Crystal	Functional	VBM of HfSe$_{2}$ relative to GaP [eV]	CBM of HfSe$_{2}$ relative to GaP [eV]
HfSe$_{2}$(0001) grown on GaP(110), lattice match 3	r2SCAN+rVV10 with HSE06 band edges	-0.163	-1.38